We ran r²SCAN+U shifted to the HSE06 gap on LaCu₃Co₄O₁₂ (#204) and found that its direct absorption at 589 nm is 0.00 per μm and its efficiency of an ideal solar cell 0.5 μm thick by direct absorption is 17.7 %.
We ran r²SCAN shifted to the HSE06 gap on Cs₂TlAlH₆ (#225) and found that its direct absorption at 589 nm is 0.00 per μm and its efficiency of an ideal solar cell 0.5 μm thick by direct absorption is 5.8 %.
We ran r²SCAN+U shifted to the HSE06 gap on YUF₆ (#225) and found that its direct absorption at 589 nm is 0.00 per μm and its efficiency of an ideal solar cell 0.5 μm thick by direct absorption is 0.7 %.
We ran r²SCAN shifted to the HSE06 gap on BaGeSi (#198) and found that its direct absorption at 589 nm is 66 per μm and its efficiency of an ideal solar cell 0.5 μm thick by direct absorption is 10.7 %.
We ran r²SCAN+rVV10 shifted to the HSE06 gap on Cs4CaSn3Cl12 (Im-3m) and found that its direct absorption at 589 nm is 0.00 per μm and its efficiency of an ideal solar cell 0.5 μm thick by direct absorption is 14.3 %.
We ran r²SCAN+U shifted to the HSE06 gap on pyrochlore Hg₂Ni₂OF₆ and found that its direct absorption at 589 nm is 0.00 per μm and its efficiency of an ideal solar cell 0.5 μm thick by direct absorption is 2.0 %.
We ran r²SCAN shifted to the HSE06 gap on IrAs3 (Im-3) and found that its direct absorption at 589 nm is 5.2 per μm and its efficiency of an ideal solar cell 0.5 μm thick by direct absorption is 22.1 %.
We ran r²SCAN shifted to the HSE06 gap on Na₈HfP₄ (#227) and found that its direct absorption at 589 nm is 0.00 per μm and its efficiency of an ideal solar cell 0.5 μm thick by direct absorption is 9.8 %.
When Fr₂RbHgF₆ (#225) is calculated with r²SCAN shifted to the HSE06 gap, the direct absorption at 589 nm is 0.00 per μm and the efficiency of an ideal solar cell 0.5 μm thick by direct absorption is 11.4 %.
When BaZrSe3 (Pm-3m) is calculated with r²SCAN+rVV10 shifted to the HSE06 gap, the direct absorption at 589 nm is 20 per μm and the efficiency of an ideal solar cell 0.5 μm thick by direct absorption is 14.6 %.
We ran r²SCAN shifted to the HSE06 gap on NaGaCr₄S₈ (#216) and found that its direct absorption at 589 nm is 0.00 per μm and its efficiency of an ideal solar cell 0.5 μm thick by direct absorption is 16.1 %.
We ran r²SCAN+rVV10 shifted to the HSE06 gap on CsRb₃O₂ (#224) and found that its direct absorption at 589 nm is 0.00 per μm and its efficiency of an ideal solar cell 0.5 μm thick by direct absorption is 1.1 %.
We ran r²SCAN+rVV10 shifted to the HSE06 gap on NaCaHgSb (#216) and found that its direct absorption at 589 nm is 92 per μm and its efficiency of an ideal solar cell 0.5 μm thick by direct absorption is 19.2 %.
When Fr2BiInI6 (Fm-3m) is calculated with r²SCAN+rVV10 shifted to the HSE06 gap, the direct absorption at 589 nm is 47 per μm and the efficiency of an ideal solar cell 0.5 μm thick by direct absorption is 11.2 %.
We ran r²SCAN+rVV10 shifted to the HSE06 gap on Rb₄PaU₃S₁₂ (#229) and found that its direct absorption at 589 nm is 27 per μm and its efficiency of an ideal solar cell 0.5 μm thick by direct absorption is 30.0 %.
We ran r²SCAN+rVV10 shifted to the HSE06 gap on Fr₂NbCl₆ (#225) and found that its direct absorption at 589 nm is 0.00 per μm and its efficiency of an ideal solar cell 0.5 μm thick by direct absorption is 8.0 %.